1. Mo(110), with half a layer of O in threefold hollows (2×1), recoil ejection of Mo from the surface, kick along the outward normal to the Mo atom, which has 10 Mo-Mo and 1 Mo-O bonds to the surface and lies 1.20 Å below the highest atom, 1.12 nm² cell at 0 K, one trajectory after a recoil of 9.246 eV: r²SCAN molecular dynamics elevation of Mo relative to its starting height at an elapsed time of 122.28 fs 3.50 angstrom, elevation of Mo relative to its starting height at an elapsed time of 161.28 fs 4.04 angstrom, elevation of Mo relative to its starting height at an elapsed time of 206.28 fs 4.53 angstrom, elevation of Mo relative to its starting height at an elapsed time of 260.28 fs 5.02 angstrom